Task: estimate the a constant relaxation time in r2SCAN with spin-orbit coupling result for rhombohedral LaAlH6 [R-3m, no. 166] (temperature: 600, doping: 21).
Answer: CRTA Seebeck coefficient α at an n-type doping level of 10²¹ cm⁻³ and 600 K -127 μV K⁻¹ and S (p-type, 10²¹ cm⁻³, 600 K, constant τ) 130 μV K⁻¹

Q: What does Boltzmann transport at a constant relaxation time (r2SCAN's bands fitted to HSE06's, with spin-orbit coupling) give for Mo3Se2S4 [C2/c] (temperature: 600, bands: hse06, doping: 21)?
A: The CRTA Seebeck coefficient α at an n-type doping level of 10²¹ cm⁻³ and 600 K is -123 μV K⁻¹, the electron transport effective mass at 600 K and a carrier density of 10²¹ cm⁻³ is 0.83 mₑ, the Fermi surface complexity factor at an electron concentration of 10²¹ cm⁻³ and 600 K is 4.7, the n-type PF_max (600 K, τ = 10 fs) is 51.7 μW/(cm K²), the doping-optimised n-type power factor along the most favourable axis at 600 K for a 10 fs scattering time is 62.6 μW/(cm K²) and the thermoelectric power factor (PF) anisotropy ratio, best/worst axis, with electron doping optimized for the best axis (T = 600 K) is 1.9.

Q: What does a constant relaxation time in r2SCAN with spin-orbit coupling give for hexagonal HfS2 [P63mc, no. 186] (temperature: 600, doping: 21)?
A: The CRTA Seebeck coefficient α at an n-type doping level of 10²¹ cm⁻³ and 600 K is -146 μV K⁻¹ and the S (p-type, 10²¹ cm⁻³, 600 K, constant τ) is 105 μV K⁻¹.

Q: What does a constant relaxation time in r2SCAN with spin-orbit coupling give for PdCl2 [C2/c] (temperature: 600, doping: 21)?
A: The CRTA Seebeck coefficient α at an n-type doping level of 10²¹ cm⁻³ and 600 K is -129 μV K⁻¹ and the S (p-type, 10²¹ cm⁻³, 600 K, constant τ) is 186 μV K⁻¹.